Computed values

When Zn₅Mg₂S₅Te₂ [R3m] is calculated with PET-OMat-S (machine-learned potential), the B0 is 54 GPa. We ran MACE-MPA-0 (machine-learned potential) on PtRuCaSi₂ [I4̄m2] and found that its B0 is 123 GPa. When AlZnAuSc [F4̄3m] is calculated with hybrid DFT (HSE06), the B0 is 107 GPa. When CuTiBa₂N [P4/mmm] is calculated with MACE-MPA-0 (machine-learned potential), the B0 is 39 GPa. We ran r2SCAN+D3(BJ) on PtCl₃I [C2/m] and found that its B0 is 28 GPa. When Cu₄V [C2/m] is calculated with DFT (PBEsol) (remark: not the ground state), the B0 is 166 GPa. We ran DFT (PBEsol) on ordered Sn₀.₇₅Ge₀.₂₅Se₂ [C2] and found that its B0 is 14 GPa. We ran hybrid DFT (HSE06) on Al₂Hf [Cmmm] and found that its B0 is 113 GPa. We ran PET-OMAD-S (machine-learned potential) on PdAl2Se4 [I-42m] and found that its B0 is 36 GPa. When ordered In₀.₂₅Ga₀.₇₅P₀.₇₅Sb₀.₂₅ [R3m] is calculated with DFT (PBEsol), the B0 is 63 GPa. When Mg3Zr2TiPd6 [Immm] is calculated with PET-MAD-S 1.6 (machine-learned potential), the B0 is 112 GPa. We ran PET-OMAD-S (machine-learned potential) on BiIrS [Pca2₁] and found that its B0 is 141 GPa. We ran PET-OMat-S+D3(BJ) (machine-learned potential) on ordered NI₀.₂₅Br₀.₇₅Cl [P1̄] and found that its B0 is 6 GPa. We ran DFT (PBEsol) on AuLaSb [P3m1] and found that its B0 is 77 GPa. When HfNa₂BaSe₃S [Cm] is calculated with DFT (r2SCAN), the B0 is 24 GPa. We ran MACE-MPA-0 (machine-learned potential) on Zn₃Cd₃Se₂Te₄ [Cm] and found that its B0 is 41 GPa. We ran MACE-MPA-0+D3(BJ) (machine-learned potential) on MgLi₂Sr₂O₂Se₂ [I4/mmm] and found that its B0 is 66 GPa. When AuBO₂ [Cc] is calculated with DFT (PBEsol), the B0 is 27 GPa. We ran DFT (PBEsol) on ZnAg₃La₄ [P4/mmm] and found that its B0 is 56 GPa. When ordered KSrAs₀.₅P₀.₅ [P4̄m2] is calculated with PET-OMat-S (machine-learned potential), the B0 is 25 GPa. When Cu₂PdY₃ [P4/mmm] is calculated with PET-MAD-S 1.6 (machine-learned potential), the B0 is 75 GPa. We ran GFN1-xTB (tight binding) on B₄P₂AsSb [Amm2] and found that its B0 is 146 GPa. When Y2PtCu [Fm-3m] is calculated with DFT (PBEsol), the B0 is 101 GPa. We ran PET-OMat-S (machine-learned potential) on TiWC₂ [P31m] and found that its B0 is 236 GPa.